Sr₂IrAgC [P4/mmm] | DFT-LDA | density of states within about 0.2 eV of the Fermi level: 0.361 states/eV per atom
Hf₃RhCu₂ [P4/mmm] | WC | density of states within about 0.2 eV of the Fermi level: 1.087 states/eV per atom
Rh₂Sn₃Ge [Fmm2] | rev-vdW-DF2 | density of states within about 0.2 eV of the Fermi level: 0.410 states/eV per atom
Ta₃W₂Mo [Cmm2] | r2SCAN+rVV10 | density of states within about 0.2 eV of the Fermi level: 0.695 states/eV per atom